Computed values

(101)-oriented TiZn surface [P4/mmm], 13.5 Å thick; LDA (VWN) (remark: doubtful: it includes the strain energy of another functional's geometry); surface energy: 2.1 J/m²
(100)-oriented BaSr₃Pd surface [I4mm], 6.0 Å thick; hybrid DFT (HSE06) (remark: doubtful: it includes the strain energy of another functional's geometry); surface energy: 0.3 J/m²
(010)-oriented Ta₅Ru₆Pt surface [Immm], 10.2 Å thick; HSE12s (remark: doubtful: it includes the strain energy of another functional's geometry); surface energy: 2.6 J/m²
(112̄0)-oriented ilmenite-type ZnSiO₃ surface [R3̄], 4.8 Å thick; DFT (LDA) (remark: doubtful: it includes the strain energy of another functional's geometry); surface energy: 1.5 J/m²
(010)-oriented SrGaBi surface [Pnma], 9.7 Å thick; PBEsol+D3(BJ) (remark: doubtful: it includes the strain energy of another functional's geometry); surface energy: 0.9 J/m²
(112̄0)-oriented Hf₂Ta₂CN₃ surface [P3̄m1], 7.7 Å thick; PET-OMat-S (machine-learned potential); surface energy: 2.3 J/m²
MgZn2N2 [P-3m1], (10-11) surface, 7.7 Å film; r2SCAN+D3(BJ); surface energy: 1.4 J/m²
(010)-oriented HfZr₂MoC₄ surface [C2/m], 8.1 Å thick; PET-OMat-S (machine-learned potential); surface energy: 2.7 J/m²